formula, system, method, remark, "infrared intensity (per cell, field normal to the surface) [km/mol]"
a-SiO2 with 4.1 surface OH sites per nm², "band of the rock of CH3 bonded to N (mixed with the rock of CH3 bonded to C; rock of CH2 bonded to C and N; the lower in wavenumber of 2 such; 4 modes per cell) at the reacting site before the step (O)2Hf(NEtMe)2* + H2O → (O)2Hf(NEtMe)(OH)* + HNEtMe (earlier: Hf(NEtMe)4 binds at O-H and loses NEtMe as HNEtMe, then the grafted group loses NEtMe as HNEtMe to another O-H), in-plane cell area of 1.5 nm²", r2SCAN+rVV10, "not checked against measurements; one small patch, and a learned potential made the glass", 8.4